First-principles data

Within DFT (PBEsol), a Cd dopant on a Zr site in Co<sub>2</sub>ZrSi<sub>2</sub> in I4/mmm, no. 139 (sublattice concentration 1/5) is found to have a ΔE<sub>sub</sub> of 3.63 eV.
An As dopant on a Se site (4-fold site) in CuBSe<sub>2</sub> in C2/m, no. 12 (sublattice concentration 1/16) was studied in LAK, where its DOS within ~0.4 eV of E<sub>F</sub> equals 0.196 states/eV per atom.
Pd<sub>2</sub>B(001) surface in Pnnm, no. 58 (4.7 Å thin film) was studied in DFT (PBEsol), where its vacuum work function equals 4.89 eV.
Within r2SCAN+rVV10, the (100) surface of Y2Ge5 in Pmmn (5.8 Å film) is found to have a vacuum work function of 3.92 eV.
Within TM, Sn substituting for Mg (site 3 of 3) in Mg5Ag6Al in C2/m (1 in 10) is found to have a DOS within ~0.4 eV of E<sub>F</sub> of 0.259 states/eV per atom.
A two-dimensional structure of Ni<sub>2</sub>Al<sub>2</sub>Se<sub>5</sub> in P-3m1, no. 164 (number of layers: 1) was studied in r2SCAN+rVV10 (remark: not the ground state; doubtful), where its mean nearest-neighbour distance equals 2.395 Å, its vertical distance between the top and bottom atoms equals 12.06 Å and its a-axis lattice constant equals 3.694 Å.
Within EV93, the neutral Cd vacancy (site 1 of 2) in MgCd<sub>2</sub>Zn<sub>3</sub>Te<sub>6</sub> in Cm, no. 8 (36 atoms per supercell) (remark: doubtful: the moment doesn't fit the electron count, so bands are partly filled on this k-mesh) is found to have a net spin magnetic moment per cell of 1.235 μB and a largest local magnetic moment (spin contribution) of 0.149 μB.
A Ba dopant on a Ca site in ilmenite-type calcium metastannate (sublattice concentration 1/6) was studied in PET-OMat-S (machine-learned potential), where its ΔE<sub>sub</sub> equals 1.01 eV.
ZrWGe in Pnma, no. 62 was studied in rev-vdW-DF2, where its DOS within ~0.4 eV of E<sub>F</sub> equals 0.414 states/eV per atom.
Within hybrid DFT (HSE06), DyNi2P2 in I4/mmm is found to have a calculated band gap E<sub>g</sub> of 0.00 eV.
Within DFT (PBEsol), a neutral H interstitial in Ir<sub>2</sub>NiCu<sub>2</sub>Al<sub>3</sub> in Cmm2, no. 35 (32-atom supercell, referenced to the pure elements) is found to have an energy of formation of 0.32 eV.
Within rev-vdW-DF2, BaCuAs(110) surface in I4<sub>1</sub>md, no. 109 (6.2 Å thin film) is found to have an ionization potential of 3.40 eV.
Pt<sub>4</sub>NiCu<sub>5</sub>(110) surface in C2/m, no. 12 (10.9 Å thin film) was studied in SevenNet-l3i5 (machine-learned potential), where its surface energy γ equals 1.86 J/m^2.
VMo6 in R-3m was studied in DFT (PBEsol) (remark: without LO-TO splitting), where its highest Γ-point phonon frequency equals 262 cm⁻¹.
Within hybrid DFT (HSE06), CsPbInBr<sub>4</sub>Cl<sub>2</sub> in C2, no. 5 (remark: doubtful: it includes the strain energy of another functional's geometry) is found to have a mixing energy relative to CsPbInCl<sub>6</sub> and CsPbInBr<sub>6</sub> in the P312 structure of 0.075 meV/atom.
Within N12, TiNbPd<sub>14</sub> in Cmmm, no. 65 is found to have a formation energy of -0.33 eV per atom.